First-principles data

At the r²SCAN level, a neutral O vacancy in rhombohedral BaTiO3 [R3m] shows a change in total supercell magnetisation on introducing a vacancy of 1.81 μ_B.

At the a fit to the RPA's screening (on r²SCAN's bands) level, AgAlTeSe [I212121] shows an inverse screening length μ of 1.19 Å⁻¹.

At the r²SCAN level, HfTaB2 [Pmmn] shows a bulk modulus B of 240 GPa.

At the r²SCAN+U+rVV10 level, FeIrBr6 [P-31c] shows a magnetic moment per atom of 0.00 Bohr magnetons per atom.

At the r²SCAN+rVV10 level, the (10-1) surface of TlBrF [Pm] shows a surface energy γ of 0.25 J/m^2.

According to r²SCAN, a (1 1 -2) slab of Cs24Pr7YO24 [Cm] (remark: perhaps lowered by a distortion) has a surface energy γ of 0.22 J/m^2.

According to r²SCAN, a single scandium impurity atom in Zr4GaC3 [P63/mmc] has a Sc solution energy E_sol of -0.74 eV, a Sc dissolution enthalpy under solute-saturated conditions of 0.21 eV and a volume change per Sc solute atom of 1.6 Å3.

According to DD-RSH-CAM, as a correction to r²SCAN, the (021) surface of Zn2Ta2O7 [C2/m] (atoms: as cut) has a DD-RSH-CAM ionization potential of 10.90 eV and a DD-RSH-CAM electron affinity of 4.09 eV.

According to r²SCAN, a (0 1 1) slab of MnFeP2 [Pmc21] has a surface energy γ of 1.33 J/m^2.

According to r²SCAN+rVV10, Cu6VWSe8 [F-43m] has a bulk modulus B of 41 GPa.

According to r²SCAN, a neutral selenium vacancy defect (Vac(Se)) in In5As3Se3 [Cm] (Se-rich) has a formation energy of 2.44 eV.

At the DD-RSH-CAM with spin-orbit coupling level, lithiowodginite (LiTa3O8) shows an offset of the lowest direct gap above the band gap calculated with DD-RSH-CAM of 0.10 eV.